Simulation summary

* CsMgTlCl₆(11-20) [P312], d_slab = 6.6 Å: HSE06 hybrid DFT computed VBM–CBM gap 3.32 eV
* Hg₂SSe [I-42d]: r2SCAN meta-GGA computed VBM–CBM gap 0.00 eV
* NbCoP(010) [Pnma], d_slab = 7.1 Å: DFT-LDA work function φ 4.62 eV
* vanadium tetraphosphide [C2/m]: r2SCAN+rVV10 average DOS within approximately ±0.2 eV of the Fermi level 0.380 states/eV per atom
* TiMo6Co [C2/m], neutral Ti-on-Mo antisite (next to 3 Co, 10 Mo and 1 Ti), 24-atom cell: r2SCAN+rVV10 average DOS within approximately ±0.4 eV of the Fermi level 0.713 states/eV per atom, spin polarisation near the Fermi level 11.03 %, net spin magnetisation per cell 6.144 Bohr magnetons, largest single-site spin moment (m_max) 1.847 Bohr magnetons
* Hf₄NbC₄ [I4/m], neutral V_C, relative to the pure elements, supercell of 36 atoms: DFT (PBEsol) ΔE_f 1.91 eV
* HfTiSb [P4/nmm]: DFT-LDA average DOS within approximately ±0.4 eV of the Fermi level 0.679 states/eV per atom
* Ni₈Si₇Ge [R3]: DFT (PBEsol) enthalpy of formation -0.46 eV atom⁻¹
* Mg₂CdHf₃N₆ [P31m]: SevenNet-l3i5 (machine-learned potential) shear sound speed (polycrystalline) 2.567 km s⁻¹, elastic Debye temperature θ_D 365.4 K
* TiCoNiZn(100) [I-4m2], d_slab = 7.7 Å: vdW-DF-C09 average DOS within approximately ±0.2 eV of the Fermi level 0.786 states/eV per atom
* ZrInTe [I4/mmm]: MACE-MPA-0 (machine-learned potential) lowest optical phonon frequency at Γ (imaginary shown as negative) 66.60 cm⁻¹
* PtTiNb₂S₈ [P3m1], W_Nb (site 2 of 2), substitution level 1/8: r2SCAN+D3(BJ) substitution energy 1.89 eV
* ScAl₃N₄ [P-43m]: r2SCAN+rVV10 cell volume per atom 11.3 Å^3/atom
* TaNbW₂S₈ [P-6m2], Cl_S (site 2 of 4), substitution level 1/24: HSE06+D3(BJ) average DOS within approximately ±0.4 eV of the Fermi level 0.344 states/eV per atom
* NbSn(001) [Cmcm], d_slab = 4.4 Å: r2SCAN meta-GGA surface energy σ 1.62 J/m2
* TlSbO₄(100) [Cmmm], d_slab = 13.7 Å: PET-MAD-S 1.6 (machine-learned potential) surface energy σ 1.81 J/m2